Computed values

We ran OFR2 on Lu<sub>4</sub>AsTe<sub>3</sub> (space group Cmmm) and found that its DOS within ~0.2 eV of E<sub>F</sub> is 0.383 states/eV per atom.

When Au<sub>5</sub>Ag<sub>4</sub>Sb (space group P3m1) (P = 16 GPa) is calculated with optB88-vdW, the DOS within ~0.2 eV of E<sub>F</sub> is 0.253 states/eV per atom.

We ran r2SCAN+rVV10 on Ag<sub>8</sub>In (space group I4/mmm) (remark: doubtful: the k-mesh, or the interpolation on it, may be too coarse) and found that its DOS within ~0.2 eV of E<sub>F</sub> is 0.258 states/eV per atom.

When 1T-NbS2 (space group P-3m1) (-1.5% uniaxial strain along [0001], other dimensions held) is calculated with HSE06+D3(BJ), the DOS within ~0.2 eV of E<sub>F</sub> is 0.464 states/eV per atom and the mean carrier speed at the Fermi energy is 6.147 10⁵ m/s.

We ran r2SCAN meta-GGA on Mg2Pd5P2 (space group P4/mmm) and found that its DOS within ~0.2 eV of E<sub>F</sub> is 0.212 states/eV per atom.

We ran HSE06 hybrid DFT on TaMoRh<sub>8</sub> (space group Cmmm) (-2% (001) biaxial strain) and found that its DOS within ~0.2 eV of E<sub>F</sub> is 0.682 states/eV per atom, its energy relative to the unstrained structure is 15.10 meV atom⁻¹ and its mean in-plane stress σ<sub>∥</sub> (positive = tensile) is -8.967 GPa.

We ran WC on LaZnGe (space group P6<sub>3</sub>/mmc) and found that its DOS within ~0.2 eV of E<sub>F</sub> is 0.736 states/eV per atom, its Voigt–Reuss–Hill shear modulus is 58.82 GPa, its isotropic Young's modulus in the Voigt–Reuss–Hill (VRH) scheme is 142.0 GPa, its elastic stiffness c11 is 176.3 GPa, its elastic stiffness c12 is 45.29 GPa and its elastic stiffness c13 is 46.66 GPa.

When W<sub>2</sub>RuPd<sub>2</sub>Si<sub>4</sub> (space group P3m1) is calculated with HSE06 hybrid DFT, the DOS within ~0.2 eV of E<sub>F</sub> is 0.312 states/eV per atom.

We ran r2SCAN-L on ordered Sn<sub>0.5</sub>Si<sub>0.5</sub>P (space group I-42d) and found that its DOS within ~0.2 eV of E<sub>F</sub> is 0.103 states/eV per atom.

When YFeGa (space group P4/nmm) (+2% (110) biaxial strain) is calculated with DFT (PBEsol), the DOS within ~0.2 eV of E<sub>F</sub> is 0.829 states/eV per atom, the energy relative to the unstrained structure is 7.547 meV atom⁻¹ and the mean in-plane stress σ<sub>∥</sub> (positive = tensile) is 3.355 GPa.

We ran HSE06 hybrid DFT on Nb2AlN (space group P63/mmc) (+1.2% biaxial strain in the (10-10) plane) and found that its DOS within ~0.2 eV of E<sub>F</sub> is 0.224 states/eV per atom, its energy relative to the unstrained structure is 4.890 meV atom⁻¹ and its mean in-plane stress σ<sub>∥</sub> (positive = tensile) is 4.508 GPa.

We ran DFT (PBEsol) on Ti<sub>5</sub>ZnGe<sub>2</sub> (space group I4/mmm) and found that its DOS within ~0.2 eV of E<sub>F</sub> is 0.984 states/eV per atom.

We ran LDA (VWN) on NbSe (space group P-6m2) (lattice fixed to that of NbS) and found that its DOS within ~0.2 eV of E<sub>F</sub> is 0.561 states/eV per atom and its mean carrier speed at the Fermi energy is 5.771 10⁵ m/s.

We ran HSE03 on Mn4Co5 (space group I4/mmm) and found that its DOS within ~0.2 eV of E<sub>F</sub> is 0.245 states/eV per atom, its electron spin polarization in an energy window around E<sub>F</sub> is -18.13 % and its highest spin magnetic moment among all atomic sites is 3.550 μB.

When Ti<sub>3</sub>Nb<sub>2</sub>C<sub>4</sub> (space group C2/m) is calculated with WC, the DOS within ~0.2 eV of E<sub>F</sub> is 0.359 states/eV per atom.

When Pb<sub>2</sub>MgSn<sub>2</sub>Se<sub>5</sub> (space group R-3m) (lattice fixed to that of Pb<sub>2</sub>MgSn<sub>2</sub>S<sub>5</sub>) is calculated with r2SCAN meta-GGA, the DOS within ~0.2 eV of E<sub>F</sub> is 0.033 states/eV per atom.

We ran HSE06 hybrid DFT on Ni<sub>3</sub>Cd (space group Pmm2) (lattice fixed to that of Ni<sub>3</sub>Ag) and found that its DOS within ~0.2 eV of E<sub>F</sub> is 0.297 states/eV per atom, its electron spin polarization in an energy window around E<sub>F</sub> is -18.80 % and its highest spin magnetic moment among all atomic sites is 0.913 μB.

When ZrNi5Ag2 (space group I4/mmm) is calculated with r2SCAN meta-GGA, the DOS within ~0.2 eV of E<sub>F</sub> is 0.591 states/eV per atom.

When ZrPt<sub>2</sub> (space group Immm) is calculated with r2SCAN meta-GGA, the DOS within ~0.2 eV of E<sub>F</sub> is 0.502 states/eV per atom and the mean carrier speed at the Fermi energy is 4.125 10⁵ m/s.

When Zr<sub>4</sub>RuAlC<sub>2</sub> (space group P-6m2) (P = 4 GPa) is calculated with WC, the DOS within ~0.2 eV of E<sub>F</sub> is 0.610 states/eV per atom.

We ran AM05 on Pt<sub>2</sub>In (space group P6<sub>3</sub>/mmc) and found that its DOS within ~0.2 eV of E<sub>F</sub> is 0.311 states/eV per atom.

We ran WC on Ba<sub>2</sub>PtNiSe<sub>6</sub> (space group Fm-3m) and found that its DOS within ~0.2 eV of E<sub>F</sub> is 0.942 states/eV per atom.

When TiCoGe (space group P-62m) is calculated with DFT-LDA, the DOS within ~0.2 eV of E<sub>F</sub> is 0.934 states/eV per atom and the highest spin magnetic moment among all atomic sites is 0.000 μB.

We ran AM05 on RuPd<sub>2</sub>Pt<sub>6</sub> (space group Immm) (remark: doubtful) and found that its DOS within ~0.2 eV of E<sub>F</sub> is 1.897 states/eV per atom and its highest spin magnetic moment among all atomic sites is 0.561 μB.